Calculations on an extra O atom in amorphous NbN (in one cell, at the highest saddle of the easiest endless path, with nearby atoms Nb 1.97, Nb 2.06, Nb 2.10, Nb 2.35 Å away, without zero-point energy) with PBEsol on rescaled r2SCAN geometries (remark: not checked against measurements; a most stable site has a host atom moved to another place, and a lower one may have been missed; for H in metallic glasses such barriers are mostly above the measured ones; a learned potential made the glass) yield an Ea,diff of 2.85 eV.